We ran PBEsol on r2SCAN+rVV10 geometries on perovskite BaZrO3 with 1 Ga for Zr and 1 Nb for Zr in 8 formula units (lowest arrangement found, stress-free, space group C2/m, pseudocubic axes a ≤ b ≤ c) (remark: not checked against measurements; its symmetry isn't settled) and found that its mean Born effective charge of Ba along a is 2.75 e, its mean Born effective charge of Ba along b is 2.75 e, its mean Born effective charge of Ba along c is 2.77 e, its mean Born effective charge of Zr along a is 6.14 e, its mean Born effective charge of Zr along b is 6.14 e and its mean Born effective charge of Zr along c is 6.14 e.